When Pb4SnS2Se3 (space group R-3m) is calculated with HSE06, the calculated bandgap is 0.62 eV.